DFT results

vdW-DF3-opt2 run on Sc6GaN7 (space group I4/mmm, #139) finished: E_form = -1.9 eV per atom
PET-MAD-S 1.6 (machine-learned potential) run on HfTiN2 (space group P-3m1) finished: E_form = -1.9 eV per atom